Calculated properties

[r²SCAN, without spin-orbit coupling, over all directions] Sr2SnO4 in P42/ncm: electron band mass = 0.41 m₀
[HSE06 with spin-orbit coupling where it matters, over all directions] chalcopyrite BeSnAs2 in #122: electron band mass = 0.32 m₀